Calculated properties

At the r2SCAN meta-GGA level, the (100) face of LaAuSn intermetallic [F-43m, no. 216] shows an ionization energy of 3.5 eV. At the r2SCAN+rVV10 level, the (110) surface of Be2TeSe [Cmmm] shows an ionization energy of 5.6 eV. At the r2SCAN+rVV10 level, the (001) surface of Sb(SeO3)F3 [C2/m] shows an ionization energy of 9.2 eV. At the r2SCAN+rVV10 level, the (01-12) face of gold scandium selenide (AuScSe2) [R-3m, no. 166] shows an ionization energy of 5.6 eV. According to r2SCAN+rVV10, the (110) surface of Ca2TiO4 [I4/mmm] has an ionization energy of 6.1 eV. At the r2SCAN+rVV10 level, the Li2H4TeO6 (010) surface [C2/m, no. 12] shows an ionization energy of 7.4 eV. At the r2SCAN+rVV10 level, the 4H-InN (11-20) surface shows an ionization energy of 5.4 eV. According to r2SCAN+rVV10, the Bi2Se2S (100) surface [Pnma, no. 62] has an ionization energy of 5.6 eV. At the r2SCAN meta-GGA level, the (01-11) face of lithium barium strontium antimonide (Li2BaSrSb2) [P-3m1, no. 164] shows an ionization energy of 2.8 eV. According to r2SCAN+rVV10, the (10-1) face of potassium sodium tin sulfide (K3NaSn2S6) [C2/m, no. 12] has an ionization energy of 5.0 eV. According to r2SCAN meta-GGA, the (100) surface of Ca4Ti3O10 [P21/c] has an ionization energy of 4.6 eV. According to r2SCAN+rVV10, the (001) face of RbSrBi intermetallic [P4/nmm, no. 129] has an ionization energy of 2.7 eV. According to r2SCAN+rVV10, the (0001) face of strontium magnesium chloride (Sr2MgCl6) [P-3, no. 147] has an ionization energy of 7.3 eV.